| compound | theory | magnetocrystalline anisotropy constant [MJ/m³] | magnetic anisotropy energy (MAE) [meV per magnetic atom] |
|---|---|---|---|
| rhombohedral gadolinium oxyfluoride | r²SCAN with spin–orbit coupling | -1.71 | -0.44 |